DFT results

SrBr<sub>2</sub> (space group Pbca) by HSE06 -> calculated least direct gap 5.72 eV
cubic inverse Heusler Mn<sub>2</sub>IrGa by OFR2 -> formation energy -0.28 eV per atom
VO (space group Pmmn), temperature: 300 by r2SCAN+U -> share of the heat-carrying phonons' scattering that is by four-phonon collisions at 300 K by the Boltzmann equation in r2SCAN+U 5.9 %, free path beyond which half of the heat is carried at 300 K by the Boltzmann equation in r2SCAN+U 70.4 nm
Be<sub>3</sub>TiO<sub>5</sub> (space group P2<sub>1</sub>) by r2SCAN -> density 3.51 g/cm³, energy above competing phases 169 meV/atom, cohesive energy 6.29 eV/atom
Sr<sub>3</sub>CaB<sub>8</sub>O<sub>16</sub> (space group P2) by r2SCAN -> density 3.20 g/cm³, energy above competing phases 10 meV/atom, cohesive energy 6.54 eV/atom
ZrW<sub>3</sub>O<sub>8</sub> (space group Pm-3m), temperature: 300 by Boltzmann equation in r2SCAN+U (remark: without scattering by spins) -> mean lattice thermal conductivity in r2SCAN+U at 300 K 23.0 W/(m K), lattice thermal conductivity in its worst direction at 300 K by the Boltzmann equation in r2SCAN+U 22.97 W/(m K), ratio of the best direction's lattice thermal conductivity to the worst's at 300 K by the Boltzmann equation in r2SCAN+U 1.00
Bi2TiO5 (space group Cmc21), carriers: electrons by HSE06 with spin-orbit coupling where it matters, at 300 K -> density-of-states mass of the electrons in HSE06 0.53 mₑ
ScTi<sub>2</sub>B<sub>4</sub>C (space group R-3m) by PBEsol -> phonon-limited resistivity at 300 K 8.6 μΩ cm
Pb<sub>2</sub>Bi<sub>2</sub>O<sub>7</sub> (space group Ima2) by r2SCAN -> density 9.06 g/cm³, energy above competing phases 65 meV/atom, cohesive energy 3.80 eV/atom
orthorhombic perovskite SrHfO<sub>3</sub> (space group Pnma) by HSE06 -> lattice thermal conductivity in its best direction at 300 K by the Boltzmann equation in HSE06 4.48 W/(m K)
CuAu-I GaAlAs<sub>2</sub> by r2SCAN+rVV10 (remark: without LO-TO splitting) -> highest zone-center phonon 377 cm⁻¹
Cs<sub>3</sub>NiO<sub>2</sub>(O<sub>2</sub>) (space group P-1), temperature: 300 by Boltzmann equation in r2SCAN+U (remark: without scattering by spins) -> mean lattice thermal conductivity in r2SCAN+U at 300 K 1.85 W/(m K), lattice thermal conductivity in its worst direction at 300 K by the Boltzmann equation in r2SCAN+U 0.68 W/(m K), ratio of the best direction's lattice thermal conductivity to the worst's at 300 K by the Boltzmann equation in r2SCAN+U 6.15